Calculated properties

| formula | space group | system | theory | result |
|---|---|---|---|---|
| 3C-AlN | - | -1.5% isotropic strain within the (001) plane | MEAM (force field) | ΔE vs. the undeformed cell 2.992 meV atom⁻¹; avg. in-plane stress (+ = tension) -3.184 GPa |
| rhombohedral KClF$_{6}$ | R$\bar{3}$, No. 148 | uniaxial ε_[11$\bar{2}$0] = +2.25%, ε$_{⊥}$ = 0 | r²SCAN | ΔE vs. the undeformed cell 0.706 meV atom⁻¹; uniaxial stress (tension positive) 0.666 GPa |
| AlB3N4 | Cm | +0.8% uniaxial strain along [100] | vdW-DF-C09 | ΔE vs. the undeformed cell 0.334 meV atom⁻¹; uniaxial stress (tension positive) 1.531 GPa |
| monoclinic ordered PbCdS$_{1.5}$Te$_{0.5}$ | Pm, No. 6 | uniaxial [010] strain of +1.5% | r²SCAN | ΔE vs. the undeformed cell 0.736 meV atom⁻¹; uniaxial stress (tension positive) 0.517 GPa |
| tetragonal InAgS$_{2}$ | - | uniaxial [100] strain of +2% | PBEsol | ΔE vs. the undeformed cell 0.804 meV atom⁻¹; uniaxial stress (tension positive) 0.552 GPa |
| Al4PAs2Sb | R3m | +2% uniaxial strain along [0001] | PBEsol | ΔE vs. the undeformed cell 3.477 meV atom⁻¹; uniaxial stress (tension positive) 2.388 GPa |
| MgZnTe2 | P-4m2 | -0.75% biaxial strain in the (001) plane | LDA | ΔE vs. the undeformed cell 0.579 meV atom⁻¹; avg. in-plane stress (+ = tension) -0.417 GPa |
| NbAsP | C2/m | +2.4% shear strain between [001] and [010] | AM05 | ΔE vs. the undeformed cell 3.288 meV atom⁻¹; τ$_{shear}$ 2.626 GPa |
| Ruddlesden-Popper Ba2SnO4 | I4/mmm | +1% uniaxial strain along [110] | rigid-ion Morse (force field) | ΔE vs. the undeformed cell 0.863 meV atom⁻¹; uniaxial stress (tension positive) 1.677 GPa |
| tetragonal ordered In$_{0.25}$Ga$_{0.25}$Al$_{0.5}$N | I$\bar{4}$, No. 82 | +3% isotropic strain within the (001) plane | CHGNet 0.3.0 (machine-learned potential) | ΔE vs. the undeformed cell 9.160 meV atom⁻¹; avg. in-plane stress (+ = tension) 3.669 GPa |
| rhombohedral ordered Sn$_{0.25}$Ge$_{0.75}$ | R3m, No. 160 | +0.5% isotropic strain within the (0001) plane | GFN1-xTB (tight binding) | ΔE vs. the undeformed cell 0.476 meV atom⁻¹; avg. in-plane stress (+ = tension) 0.576 GPa |
| monoclinic ordered Zr$_{0.5}$Ti$_{0.5}$Se$_{2}$ | P2/m, No. 10 | uniaxial [010] strain of -1% | HSE06+D3(BJ) | ΔE vs. the undeformed cell 0.918 meV atom⁻¹; uniaxial stress (tension positive) -1.282 GPa |